DFT results

According to r²SCAN+rVV10, RbPbAsCl6 [P312] has an average Bader volume per Rb atom of 28.9 Å3, an average Bader volume per Pb atom of 24.7 Å3, an average Bader volume per As atom of 14.1 Å3 and an average Bader volume per Cl atom of 34.6 Å3.
According to r²SCAN+U, Ca1 Fe1 O14 P4 V1 [P1, No. 1] has an E_f of -2.56 eV/atom.
At the r²SCAN shifted to the HSE06 gap level, ordered ZnSe₀.₂S₀.₈ [P3m1, No. 156] shows a n(0) of 2.32, a clamped-ion dielectric permittivity ε(∞) of 5.39, a n(589 nm) of 2.42, a Δn (long-wavelength limit) of 0.020, a 589 nm birefringence of 0.021 and a photon energy at which the direct absorption coefficient reaches 1 μm⁻¹ of 3.10 eV.
According to DFT (r2SCAN), B1 Ca2 Rh6 [Fm-3m, No. 225] has an average QTAIM charge of Ca of 1.30 e, an average QTAIM charge of Rh of -0.45 e and an average QTAIM charge of B of 0.08 e.
At the DFT (r2SCAN) level, Ag2 Ca3 Zn9 [Immm, No. 71] shows a σ_abs/V for a small spherical nanoparticle in water at λ = 400–700 nm of 19 μm²/μm³ and a σ_abs/V for a small spherical nanoparticle in water at λ = 700–1350 nm of 3.3 μm²/μm³.
At the hybrid DFT (HSE06) level, C₁₁H₁₈N₄O₅SZn [P-1, No. 2] shows a computed band gap of 5.42 eV.
At the DFT (r2SCAN) level, D024 HfPd₃ [P6₃/mmc, No. 194] shows a bulk modulus B_0 of 196 GPa.
At the r²SCAN+U level, CrUMoO6 [P-31c] shows a total magnetic moment per atom of 0.67 μ_B/atom.
According to DFT (r2SCAN), Au1 Hf3 Mo2 [P4/mmm, No. 123] has a modulus of rigidity of 49.9 GPa, a Young's modulus E of 136 GPa, a Poisson's ratio σ of 0.36, a mass per unit volume of 13.8 g cm⁻³, an inverse volume compressibility of 162 GPa and an A^U of 0.06.
According to DFT (r2SCAN), AgAlSnS4 [I-4] has a m_h* (ab plane) of 2.4 m₀ and a hole effective mass along [001] of 3.0 m₀.
According to DFT (r2SCAN), Ba1 Ge2 Zn2 [I4/mmm, No. 139] has a color coordinate L* of 80, an a* (CIELAB colour) of 1, a color parameter b* of 7 and a chroma in the CIE L*a*b* colour space of 7.
At the r²SCAN+rVV10 level, C₄H₁₀Cl₄NbS₂ [P2₁, No. 4] shows a volume of 13.8 Å³ per atom.
According to DFT (r2SCAN), N1 Pt1 Ti2 [R-3m, No. 166] has a ρλ product along the least favorable axis of 39.6 ×10⁻¹⁶ Ω m².
According to r²SCAN+rVV10, Br2 Cl2 Zr1 [P2/c, No. 13] has a density of states effective mass for electrons of 8.8 m₀, a CB effective density of states at 300 K of 6.5e+20 cm^-3, a ΔE to next CB of 0.00 eV, a hole effective mass of 2.8 m₀, a hole DOS mass m_dh of 6.1 m₀ and a 300 K effective density of valence-band states N_V of 3.8e+20 cm^-3.
At the r²SCAN+U level, Ba2 Cr1 O6 Ti1 [I4/mmm, No. 139] shows an average QTAIM charge of Ba of 1.57 e, an average QTAIM charge of Cr of 2.07 e, an average QTAIM charge of Ti of 2.34 e and an average QTAIM charge of O of -1.26 e.
According to DFT (r2SCAN), Al1 La1 Mg1 [P-62m, No. 189] has a first-neighbor distance r(Mg–Al) of 2.98 angstrom and a first-neighbor distance r(La–Al) of 3.29 angstrom.
According to DFT (r2SCAN), BaCu6Te6S [P2] has a modulus of rigidity of 26.7 GPa, a Young's modulus E of 68.8 GPa, a Poisson's ratio σ of 0.29, a mass per unit volume of 6.56 g cm⁻³, an inverse volume compressibility of 54.4 GPa and an A^U of 0.17.
According to DFT (r2SCAN), Ga1 Pt1 Sc1 [Pnma, No. 62] has a ρλ product along the least favorable axis of 23.4 ×10⁻¹⁶ Ω m².
At the r²SCAN+U level, Bi1 Fe2 O9 Sr3 [P-3m1, No. 164] shows a total magnetic moment per atom of 0.00 μ_B/atom.
According to DFT (r2SCAN), F6 In2 Si1 [P6₃mc, No. 186] has a ΔE(VB1–VB2) of 0.00 eV.
At the DFT (r2SCAN) level, Sb1 Sc2 Zn1 [Amm2, No. 38] shows a first-neighbor distance r(Zn–Sb) of 2.74 angstrom and a first-neighbor distance r(Sc–Zn) of 2.75 angstrom.
At the r²SCAN+rVV10 level, S7 Sb2 Ta2 [Imm2, No. 44] shows a hole effective mass along the a axis of 0.86 m₀, an effective hole mass parallel to b of 3.8 m₀ and a hole effective mass along [001] of 4.0 m₀.
At the r²SCAN+U level, F12 Ni1 Pd3 Rb2 [C2, No. 5] shows an E(VB) − E(VB−1) in the spin channel of the valence-band maximum of 0.02 eV.
At the r²SCAN+rVV10 level, C₁₂H₁₈Cu₄I₄N₄ [P-1, No. 2] shows a first-order pressure coefficient of the electronic gap of 111 meV/GPa, a computed dE_g/d ln V of -2.03 eV, a computed direct band gap deformation potential ∂E_g,dir/∂ln V of -2.02 eV and an inverse volume compressibility of 18.3 GPa.